Simulation summary

With HSE, we obtain for V_O–H complex near the a-SiO<sub>2</sub>/a-InGaZnO<sub>4</sub> interface, model 2 (3.4 Å into the a-InGaZnO<sub>4</sub> from interface 2) (remark: one site in one model; includes a wider rearrangement of the stack; a lower structure may be missing; the passivant doesn't stay bonded at the defect; its depth differs with its charge; not checked against measurements) a hydrogen binding energy (positive when bound, relative to the free atom) for E<sub>F</sub> at the top of the valence band of amorphous InGaZnO<sub>4</sub> of 5.55 eV and an E<sub>b</sub>(H) at E<sub>F</sub> = midgap of a-InGaZnO<sub>4</sub> (vs. free H atom, E<sub>b</sub> > 0 means bound) of 4.24 eV.

With r²SCAN, we obtain for an N dangling bond (backed by two Si) with added H near the interface of nitrided SiO2 on Si(001) (2.0 Å into the amorphous SiO2 from interface 2) (remark: one site in one model; a lower structure may be missing; the same calculation in HSE06 missed its lab check) a hydrogen binding energy referenced to the free atom for a Fermi level at the silicon valence band edge (positive when bound) of 4.62 eV, a binding energy relative to an isolated H atom with the Fermi level at Si midgap (positive = bound) of 4.24 eV and a hydrogen binding energy referenced to the free atom for a Fermi level at the silicon conduction band edge (positive when bound) of 3.86 eV.

Calculations on Sn on In's site with added H near the interface of amorphous Al2O3 on amorphous In3GaZn2O8 (2.4 Å into the amorphous In3GaZn2O8 from interface 1) with r²SCAN (remark: one site in one model; not checked against measurements) yield a hydrogen binding energy (positive when bound, relative to the free atom) for E<sub>F</sub> at the top of the valence band of amorphous In<sub>3</sub>GaZn<sub>2</sub>O<sub>8</sub> of 4.42 eV, an E<sub>b</sub>(H) at E<sub>F</sub> = midgap of a-In<sub>3</sub>GaZn<sub>2</sub>O<sub>8</sub> (vs. free H atom, E<sub>b</sub> > 0 means bound) of 3.83 eV and a hydrogen binding energy (positive when bound, relative to the free atom) for E<sub>F</sub> at the bottom of the conduction band of amorphous In<sub>3</sub>GaZn<sub>2</sub>O<sub>8</sub> of 3.24 eV.

Calculations on O-site N with added H close to the a-Al<sub>2</sub>O<sub>3</sub>/a-InGaZnO<sub>4</sub> interface (2.7 Å into the a-InGaZnO<sub>4</sub> from interface 2) with r²SCAN (remark: one site in one model; not checked against measurements) yield a binding energy with respect to atomic H (positive = exothermic binding), q = 0 → 0 of 4.50 eV.

Calculations on a •C≡Si3 center with H added close to the interface of SiO<sub>2</sub> with (11-20)-oriented 4H-SiC (4H-SiC side, 0.9 Å from interface no. 1) with HSE (remark: one site in one model; a lower structure may be missing; this method missed its lab check) yield a binding energy with respect to atomic H (positive = exothermic binding), q = 0 → 0 of 4.47 eV, a binding energy with respect to free atomic hydrogen (positive when bound) for E<sub>F</sub> at the valence band edge of 4H-SiC of 4.47 eV, a H binding energy E<sub>b</sub> (free-atom reference, positive if bound, E<sub>F</sub> at 4H-SiC midgap) of 4.47 eV and a H binding energy E<sub>b</sub> (free-atom reference, positive if bound, E<sub>F</sub> at the 4H-SiC CBM) of 3.21 eV.

With HISS, we obtain for Sn on Zn's site with added H near the interface of amorphous Al2O3 on amorphous InGaZn4O7 (0.3 Å into the amorphous InGaZn4O7 from interface 1) (remark: one site in one model; not checked against measurements) a binding energy with respect to atomic H (positive = exothermic binding), q = +2 → +2 of 2.23 eV, a binding energy with respect to atomic H (positive = exothermic binding), q = +1 → +1 of 3.86 eV and a hydrogen binding energy (positive when bound, relative to the free atom) for E<sub>F</sub> at the bottom of the conduction band of amorphous InGaZn<sub>4</sub>O<sub>7</sub> of 3.30 eV.

Calculations on Ga-site Sn with added H close to the a-HfO<sub>2</sub>/a-InGa<sub>3</sub>Zn<sub>2</sub>O<sub>8</sub> interface (1.4 Å into the a-InGa<sub>3</sub>Zn<sub>2</sub>O<sub>8</sub> from interface 1) with r²SCAN (remark: one site in one model; includes a wider rearrangement of the stack; the passivant doesn't stay bonded at the defect; not checked against measurements) yield a hydrogen binding energy (positive when bound, relative to the free atom) for E<sub>F</sub> at the top of the valence band of amorphous InGa<sub>3</sub>Zn<sub>2</sub>O<sub>8</sub> of 5.66 eV, an E<sub>b</sub>(H) at E<sub>F</sub> = midgap of a-InGa<sub>3</sub>Zn<sub>2</sub>O<sub>8</sub> (vs. free H atom, E<sub>b</sub> > 0 means bound) of 4.80 eV and a hydrogen binding energy (positive when bound, relative to the free atom) for E<sub>F</sub> at the bottom of the conduction band of amorphous InGa<sub>3</sub>Zn<sub>2</sub>O<sub>8</sub> of 3.95 eV.